formula, system, theory, remark, result
HCO adsorbed on Ru(10-15) precovered with 1.8 (Cp) per nm², 1.69 nm² cell, r²SCAN+rVV10//rev-vdW-DF2, the same calculation in rev-vdW-DF2 missed its lab check on clean surfaces, formation energy w.r.t. CH₄(g) + H₂O(g) + H₂(g) 0.73 eV
P adatom on Rh(100), -, r²SCAN+rVV10//rev-vdW-DF2, the same calculation in rev-vdW-DF2 missed its lab check, energy of formation from PH₃(g) and H₂(g) -3.22 eV
HCO adsorbed on Ir(111) with an Cl precoverage of 7.8 nm⁻², lateral cell area: 1.03 nm², optB88-vdW//rev-vdW-DF2, "the same calculation in rev-vdW-DF2 missed its lab check on clean surfaces; the layer rearranges into a higher form than its reference, and a lower one may exist; the search may have missed a lower arrangement of the layer", formation energy w.r.t. CH₄(g) + H₂O(g) + H₂(g) 1.76 eV; ΔE_ads relative to the clean surface (positive = weaker adsorption) 0.67 eV
near-interfacial O_i defect in the SiO₂-on-4H-SiC(11-20) structure, "1.7 Å into the amorphous SiO2 from interface 1, bonded to 1 O + 1 Si at charge 0, bonded to 2 Si at charge -2, Fermi level at the VBM of 4H-SiC, against O2 molecules", HISS, one site in one model; its rebonding leaves an atom further out short of a bond; its depth differs with its charge; not checked against measurements, E^f (q = -1) 1.43 eV; E^f (q = -2) 3.72 eV